cubic FrK2As (space group Fm-3m, cubic), (110) slab, 11.7 Å film by HSE06 -> ionization energy 2.38 eV
HgZn2SSe2 (space group Imm2), (010) surface, 8.1 Å film by HSE06 -> ionization energy 5.92 eV
tetragonal GaAl4N2P3 (space group I-4m2, tetragonal), (100) slab, 5.4 Å film by mBEEF -> ionization energy 4.79 eV
rhombohedral NaN3 (space group R-3m, rhombohedral), (10-10) slab, 6.3 Å film by rev-vdW-DF2 -> ionization energy 5.30 eV